According to HSE06 ΔSCF on r2SCAN geometries, the (O_As + O_As) complex in cubic gallium(III) arsenide (charge +2, atom: As with 4 Ga at 2.44 to 2.56 Å, 3.8 Å from the defect) (remark: such values missed their lab check; one k-point can split like atoms by about 0.3 eV) has an As 3d binding energy shift with respect to the pristine bulk of 0.47 eV.